Computed values

Cd3ZnTe2Se2 (space group Cmm2) by PBE+D3(BJ) (remark: doubtful: it includes the strain energy of another functional's geometry) → energy of mixing from Cd3ZnTe4 and Cd3ZnSe4 in the P-43m structure 14.55 meV/atom